Ca4Al6O13 in I-43m by GW (G₀W₀@r2SCAN) -> calculated Eg 6.75 eV